{"compound": "hydroxylated α-cristobalite SiO2(101) (single silanols, 4.9 OH/nm²)", "system": "N atom (in CH5InN; bonded to 2 H and In; accepting an H bond from O) of the adsorbed product of the step O-InMe2* + NH3 → O-InMe(NH2)* + CH4 (earlier: InMe3 binds at O-H and loses Me as CH4), surface coverage 0.61 nm⁻²", "method": "r2SCAN ΔSCF on r2SCAN+rVV10 geometries", "remark": "its lab check passed, but had no case like this; the product may have lower forms", "N 1s core-level binding energy (CLBE, from the surface's pre-adsorption vacuum level, aligned to one measured peak) [eV]": 404.34}
{"compound": "gaseous MoMeF5", "system": "name: pentafluoro(methyl)molybdenum", "method": "G0W0@ωB97X-D3(BJ)//ωB97X-D3(BJ)", "remark": "not checked against measurements", "BE of occupied level 7 (levels counted from the highest, degeneracies grouped) [eV]": 15.9, "BE of occupied level 8 (levels counted from the highest, degeneracies grouped) [eV]": 16.1, "BE of occupied level 9 (levels counted from the highest, degeneracies grouped) [eV]": 16.5, "BE of occupied level 10 (levels counted from the highest, degeneracies grouped) [eV]": 17.7, "BE of occupied level 11 (levels counted from the highest, degeneracies grouped) [eV]": 18.2, "BE of occupied level 12 (levels counted from the highest, degeneracies grouped) [eV]": 18.3}
{"compound": "hydroxylated monoclinic HfO2(-111), with 2.3 terminal OH, 2.3 bridging OH and 2.3 H2O per nm²", "system": "C atom (bonded to H and 2 C) of intact adsorbed acetylacetone (enol), coverage 0.76 per nm²", "method": "r2SCAN ΔSCF on r2SCAN+rVV10 geometries", "remark": "not checked against measurements; at best metastable, as a reacted form is lower", "BE(C 1s) − BE(C 1s of C bonded to H and 2 C in Hacac gas) [eV]": 0.23, "initial-state part of the C 1s shift (relative to C bonded to H and 2 C in gaseous Hacac) [eV]": 1.29, "final-state (screening) part of the C 1s shift (relative to C bonded to H and 2 C in gaseous Hacac) [eV]": -1.06}
{"compound": "a shorted capacitor of polar (Pca21) Hf0.5Zr0.5O2 (001) between Ti-ended TiN(111) electrodes", "system": "8 cation planes thick, ordered alloy, rock-salt TiN strained to fit the film, single domain, polarization counted from cubic fluorite, with Si in place of all the outermost cations at its top interface, polarized toward the top interface, at the interface that the polarization points away from", "method": "r2SCAN+rVV10", "remark": "not checked against measurements; an interface reacted", "area-normalised count of contacts from film oxygen to electrode titanium [per nm²]": 22.7, "minimum distance between O in the film and Ti in the electrode [Å]": 2.08, "interatomic distance averaged over O(film)···Ti(electrode) contacts [Å]": 2.16, "area-normalised count of contacts from film zirconium to electrode titanium [per nm²]": 13.9, "minimum distance between Zr in the film and Ti in the electrode [Å]": 2.90, "interatomic distance averaged over Zr(film)···Ti(electrode) contacts [Å]": 3.46}